{"compound": "CuZnAuO4", "space_group": "Imma", "method": "HSE06", "calculated Eg (direct) [eV]": 1.91, "calculated Eg^SOC [eV]": 1.34, "calculated direct gap Eg,dir with spin-orbit coupling included [eV]": 1.85}
{"compound": "B2 strontium monosulfide", "method": "HSE06", "calculated Eg (direct) [eV]": 2.85, "calculated Eg^SOC [eV]": 2.74, "experimental value": "SrS (NaCl type, Fm-3m): smallest direct gap 4.83 eV (single crystal, 2 K, direct gap at X point); SrS (rock salt, Fm-3m): band gap 4.3 eV (indirect)"}